hafnium chloronitride (R$\bar{3}$m, no. 166), neutral hafnium vacancy (VHf), supercell size: 24 atoms, reference: pure elements
functional: PBE+D3(BJ)
defect formation enthalpy ΔH$_{f}$: 12.19 eV

AlO$_{4}$ScZn (R3m, no. 160), magnesium at the scandium position (MgSc), 1 out of 4
functional: SevenNet-0 (machine-learned potential)
energy of substitution: 3.75 eV